Simulation summary

Task: estimate the r2SCAN result for tetragonal Ca<sub>2</sub>MgAuN (No. 123) (in the Ca<sub>2</sub>MgZnN lattice).
Answer: density of states within about 0.2 eV of the Fermi energy 0.505 states/eV per atom, G<sub>H</sub> 33.36 GPa, Hill-averaged Young's modulus 84.28 GPa, stiffness matrix element C11 108.6 GPa, stiffness matrix element C12 22.83 GPa and stiffness matrix element C13 37.37 GPa